First-principles data

Task: estimate the r²SCAN result for Ru3Al2Si in Cmmm.
Answer: logarithmic mean energy of the phonons that couple in r2SCAN 22.9 meV and product of λ and the phonons' mean square energy in r2SCAN 227 meV²

Task: estimate the r²SCAN result for Sc2V2C3 in C2/m.
Answer: logarithmic mean energy of the phonons that couple in r2SCAN 41.6 meV, London penetration depth without defects in r2SCAN 73 nm, coherence length without defects in r2SCAN 1394 nm and product of λ and the phonons' mean square energy in r2SCAN 889 meV²

Task: estimate the r²SCAN result for γ-Nb4N3 in I4/mmm.
Answer: logarithmic mean energy of the phonons that couple in r2SCAN 20.7 meV, London penetration depth without defects in r2SCAN 49 nm, coherence length without defects in r2SCAN 41 nm, spread of the superconducting gap over the Fermi surface in r2SCAN 120 % and product of λ and the phonons' mean square energy in r2SCAN 783 meV²

Task: estimate the r²SCAN result for Dy2Al3Si2 in C2/m.
Answer: logarithmic mean energy of the phonons that couple in r2SCAN 22.0 meV and product of λ and the phonons' mean square energy in r2SCAN 207 meV²

Q: What does r²SCAN give for Sc4Ir7Si6 in Im-3m?
A: The logarithmic mean energy of the phonons that couple in r2SCAN is 20.4 meV and the product of λ and the phonons' mean square energy in r2SCAN is 194 meV².